Computed values

According to r2SCAN meta-GGA, the (103) facet of Sc4PdZn3 (space group P4/mmm, #123) has a specific surface energy of 1.53 J m⁻².